| formula | case | method | remark | volume per cation site (at the transition state) [Å³] | computed band gap (at the transition state) [eV] |
|---|---|---|---|---|---|
| La- and Ta-codoped o-ZrO₂ (Pca2₁), La at 12.5% and Ta at 12.5% of the cation sublattice | no applied stress, Zr₂₄La₄Ta₄O₆₄ quasirandom supercell (one configuration), homogeneous reversal via polar-spacer layer interchange | r²SCAN+rVV10 | the polar phase is strongly distorted | 35.43 | 4.12 |